| Compound | Space group | Method | Volume per atom [Å³/atom] |
|---|---|---|---|
| ScAlF6 | Fm-3m | LDA | 13.3 |
| La2W4Pb2SiGeC2 | I4mm | MACE-MPA-0 (machine-learned potential) | 18.7 |